Formula & Theory & Remark & Result \\
\hline
single Y atom on freestanding monolayer h-BN with one N vacancy & r²SCAN+rVV10 & not checked against measurements; a lower path may be missing; assumes that the spin changes freely & ΔE‡ for downward passage through the sheet, relative to the landing site on the upper face 3.41 eV; through-layer migration barrier for an atom landing on the lower face, relative to its landing site 3.41 eV \\
single Pt atom on free-standing ML 1H-WSe$_{2}$ with a pair of nearest-neighbour vacant Se columns & HSE06+rVV10 on r²SCAN+rVV10 geometries & not checked against measurements; leaving the opening costs more & out-of-plane migration barrier through the layer from the landing site 0.84 eV \\
one In atom on a free-standing 1H-WSe$_{2}$ monolayer with a top-bottom Se vacancy pair at the closest possible separation & rev-vdW-DF2 on r²SCAN+rVV10 geometries & not checked against measurements; the saddle is unconfirmed & out-of-plane migration barrier through the layer from the landing site 3.26 eV \\
isolated Hf atom on a suspended pristine 1T-HfS$_{2}$ monolayer & r²SCAN+rVV10 & not checked against measurements & out-of-plane migration barrier through the layer from the landing site 2.71 eV \\
1H-NbS$_{2}$ monolayer, free-standing, with one top-side S point vacancy and one Mo atom & RPBE on rev-vdW-DF2 geometries & not checked against measurements; a trap on the path costs more to leave; from below, a trap on the path costs more to leave & ΔE‡ for downward passage through the sheet, relative to the landing site on the upper face 1.53 eV; through-layer migration barrier for an atom landing on the lower face, relative to its landing site 1.55 eV \\
1T-SnS$_{2}$ monolayer, free-standing, with adjacent upper-face and lower-face S vacancies at minimum separation and one Y atom & HSE06+rVV10 on r²SCAN+rVV10 geometries & not checked against measurements; a trap on the path costs more to leave & out-of-plane migration barrier through the layer from the landing site 1.43 eV \\
Al single atom on a free-standing 1H-MoS$_{2}$ monolayer with a single O-for-S substitution in the top S layer & r²SCAN+rVV10 & not checked against measurements & ΔE‡ for downward passage through the sheet, relative to the landing site on the upper face 4.03 eV; through-layer migration barrier for an atom landing on the lower face, relative to its landing site 3.29 eV \\
one Sb atom on a free-standing h-BN monolayer with a four-atom vacancy (one B atom plus its three nearest neighbors removed) & RPBE on r²SCAN+rVV10 geometries & not checked against measurements & out-of-plane migration barrier through the layer from the landing site 2.66 eV \\